DFT results

monoclinic SrTaVO$_6$ in No. 14; r²SCAN; formation energy per atom: -3.06 eV/atom